Simulation summary

With PET-OMAD-S+D3(BJ) (machine-learned potential), we obtain for Ga$_2$In$_2$SSe$_3$ (space group R3m) (remark: without LO-TO splitting) a highest Γ-point phonon frequency of 300 cm-1.
Calculations on LiScNb2O6 (space group P4/mmm) with MACE-MPA-0 (machine-learned potential) (remark: without LO-TO splitting) yield a highest Γ-point phonon frequency of 711 cm-1.
Calculations on Si$_2$WZr (space group Pmc2$_1$) with SevenNet-0 (machine-learned potential) (remark: without LO-TO splitting) yield a highest Γ-point phonon frequency of 405 cm-1.
With PET-OMat-S (machine-learned potential), we obtain for cubic O$_3$Re (remark: without LO-TO splitting) a highest Γ-point phonon frequency of 682 cm-1.
Calculations on LiBS2 (space group R3m) (on the lattice of LiBSe2) with PBE (remark: without LO-TO splitting) yield a highest Γ-point phonon frequency of 890 cm-1.
Calculations on GeMg$_4$Sn (space group P4/mmm) with PBE (remark: without LO-TO splitting) yield a highest Γ-point phonon frequency of 314 cm-1.
With vdW-DF2, we obtain for HfTe2 (space group P-3m1) (remark: without LO-TO splitting) a highest Γ-point phonon frequency of 151 cm-1.
Calculations on Ge$_4$Si$_3$Sn (space group P-4m2) with PET-MAD-S 1.6 (machine-learned potential) (remark: without LO-TO splitting) yield a highest Γ-point phonon frequency of 397 cm-1.